DFT results

TlInTe in No. 12 / r²SCAN / ⟨dNN⟩ (Te site, 6-fold coordination): 3.226 Å
Pb₅CdSn₂Te₈ in No. 8 / r²SCAN / ⟨dNN⟩ (Te site, 6-fold coordination): 3.222 Å
Sr5Te4Se in C2/m / HSE / ⟨dNN⟩ (Te site, 6-fold coordination): 3.331 Å
Na₂LaYTe₄ in No. 10 / HSE / ⟨dNN⟩ (Te site, 6-fold coordination): 3.216 Å
Sn₃GeTe₄ in No. 13 / GGA-PBEsol / ⟨dNN⟩ (Te site, 6-fold coordination): 3.098 Å
Pb₂SnHgTe₄ in No. 10 / r²SCAN / ⟨dNN⟩ (Te site, 6-fold coordination): 3.193 Å